Computed values

With r2SCAN, we obtain for He_i in Nb4Rh (R-3m) (remark: in a cell of 20 atoms) an E_bind (single He interstitial) of -3.75 eV and a volume change on inserting one He atom of 7.4 Å3.
With r2SCAN, we obtain for He_i in Pt3Sn2Sb4 (Pm) an E_bind (single He interstitial) of -1.46 eV, a volume change on inserting one He atom of 5.7 Å3 and a total magnetic moment of the cell with one extra He atom relative to the pristine cell of 0.00 μ_B.
Calculations on He_i in tetragonal Nb4N3 with r2SCAN yield an E_bind (single He interstitial) of -3.84 eV, a volume change on inserting one He atom of 5.2 Å3 and a total magnetic moment of the cell with one extra He atom relative to the pristine cell of 0.00 μ_B.
With r2SCAN, we obtain for He_i in Ta3B2 (P4/mbm) an E_bind (single He interstitial) of -4.97 eV, a volume change on inserting one He atom of 4.6 Å3 and a total magnetic moment of the cell with one extra He atom relative to the pristine cell of 0.00 μ_B.
Calculations on interstitial He in Ti4N5 (I4/m) with r2SCAN yield an E_bind (single He interstitial) of -1.20 eV, a volume change on inserting one He atom of 2.1 Å3 and a total magnetic moment of the cell with one extra He atom relative to the pristine cell of 0.00 μ_B.
With r2SCAN, we obtain for interstitial He in Ti3Cu2 (I4/mmm) an E_bind (single He interstitial) of -2.30 eV, a volume change on inserting one He atom of 5.8 Å3 and a total magnetic moment of the cell with one extra He atom relative to the pristine cell of 0.42 μ_B.
With r2SCAN, we obtain for interstitial He in Zr3PbO (Cmcm) an E_bind (single He interstitial) of -2.62 eV, a volume change on inserting one He atom of 8.8 Å3 and a total magnetic moment of the cell with one extra He atom relative to the pristine cell of 0.00 μ_B.
Calculations on He_i in Ti3RhN (Cmcm) with r2SCAN (remark: in a cell of 20 atoms) yield an E_bind (single He interstitial) of -2.89 eV and a volume change on inserting one He atom of 4.7 Å3.